Computed values

| compound | system | functional | remark | desorption energy E_des of the volatile product [eV] |
|---|---|---|---|---|
| (0001) face of alpha-quartz SiO2 bearing 9.7 geminal silanols per square nanometer | etch step (*O)2SiF2 + H2O(g) + H2O(g) → (*O)SiF2(OH) + *OH + H2O(g) (H2O breaking the Si-O back bond, with a second H2O as the proton's relay), 1.44 nm² surface cell | rev-vdW-DF2//r²SCAN+rVV10 | not checked against measurements; a better way to the gas may need less | 0.58 |